Calculated properties

Formula	Case	Theory	Remark	Result
amorphous SiO2 surface carrying 4.1 × 10¹⁴ OH/cm²	band of the umbrella of CH3 bonded to N (mixed with the antisymmetric deformation of CH3 bonded to N; 4 modes per cell) at the reacting site before the step O-H* + O-Hf(NEtMe)3* → (O)2Hf(NEtMe)2* + HNEtMe (earlier: Hf(NEtMe)4 binds at O-H and loses NEtMe as HNEtMe), lateral cell size 1.5 nm²	PBEsol	not checked against measurements; one small patch, and a learned potential made the glass; rough, from few k-points	infrared intensity (per cell, summed over both in-plane directions) 14 km/mol
Si(100)-(2×1) with coadsorbed NH2 and H (one pair per dimer, all NH2 along one edge of the dimer row)	band of the rock of CH3 bonded to Si (the highest in wavenumber of 3 such; 3 modes per cell) at the reacting site after the step N-H* + SiMe3(NMe2) → N-SiMe3* + HNMe2, lateral cell size 1.2 nm²	rev-vdW-DF2	not checked against measurements; the product may have lower forms	infrared intensity (per cell, field normal to the surface) 34 km/mol
β-Si3N4(0001) with 6.0 NH2 and 6.0 NH per nm²	band of the wag of NH2 bonded to two Si (one mode per cell) at the reacting site after the step N-MoF5* + N2H4 → N-MoF4(NHNH2)* + HF (earlier: MoF6 binds at N-H and loses F as HF; one surface proton had also moved), 1.5 nm² cell	PBEsol	not checked against measurements; the product may have lower forms; rough, from few k-points	infrared intensity (per cell, summed over both in-plane directions) 260 km/mol
Ge(001)-2×1 without spectator adsorbates	band of the Ge-H stretch of GeH bonded to three Ge (one mode per cell) at the reacting site before the step I* + H* → HI(g) (at facing atoms of two dimer rows (Ge-I and Ge-H)), lateral cell size 2.6 nm²	PBEsol	not checked against measurements; rough, from few k-points	infrared intensity (per cell, summed over both in-plane directions) 17 km/mol
fluorinated α-Al2O3(0001), with 15.3 bridging F per nm²	band of the skeletal bend at Al bonded to three F and three O (mixed with the symmetric Al-F stretch of F bonded to two Al; motion of the slab's own bonds; one mode per cell), lateral cell size 1.4 nm²	r2SCAN+rVV10	not checked against measurements; less sure, as it couples to atoms that were held	infrared intensity (per cell, field normal to the surface) 740 km/mol